{"formula": "triclinic H2AlBr5", "sg": "P1", "xc": "r2SCAN+D3(BJ)", "volume per atom [Å^3/atom]": 27.5}
{"formula": "hexagonal KAgTe", "sg": "P-6m2", "xc": "rSCAN", "volume per atom [Å^3/atom]": 32.4}
{"formula": "monoclinic MgSe (magnesium selenide)", "sg": "P2_1/m", "case": "under 1.5 GPa pressure", "xc": "DFT (r2SCAN)", "volume per atom [Å^3/atom]": 23.1}
{"formula": "orthorhombic CdHg2Se3", "sg": "Cmc2_1", "xc": "DFT-PBEsol", "volume per atom [Å^3/atom]": 28.6}
{"formula": "monoclinic Na2Al2OSe3", "sg": "C2", "xc": "DFT-PBEsol", "volume per atom [Å^3/atom]": 21.8}
{"formula": "orthorhombic TiRhAl4", "sg": "Cmmm", "xc": "hybrid DFT (HSE06)", "volume per atom [Å^3/atom]": 18.3}
{"formula": "orthorhombic TiSi (titanium monosilicide)", "sg": "Cmcm", "xc": "DFT (r2SCAN)", "volume per atom [Å^3/atom]": 14.8}
{"formula": "tetragonal Ga2AlP2As", "sg": "I-4m2", "xc": "DFT (r2SCAN)", "volume per atom [Å^3/atom]": 21.1}